Calculated properties

According to transition-state theory on optB88-vdW//r2SCAN+rVV10, the reaction [C4H9O3P]H* + Hf(NMe2)4 → [C4H9O3P]Hf(NMe2)3* + HNMe2 (Hf(NMe2)4 = tetrakis(dimethylamido)hafnium) at a full inhibitor layer of butylphosphonic acid (bound by BuPO3H2 + OH* → PC4H10O3* + H2O; 3.4 per nm²) on a-SiO2 with an OH site density of 4.1 sites/nm² (1.45 nm² slab cell, gas phase at 10 Pa) (remark: not checked against measurements; from a constrained structure, not a true saddle; one patch of a glass that a learned potential made; the slab has a lower form; the top may be a constrained point on the way into the layer; with estimated vibrations) has an Arrhenius activation energy of the reaction from the adsorbed state at 250 °C of 0.27 eV, a lg(k/s⁻¹) for the reaction starting from the adsorbed state, 250 °C of 7.7 and a log10 of the reactive sticking coefficient at 250 °C of -2.9.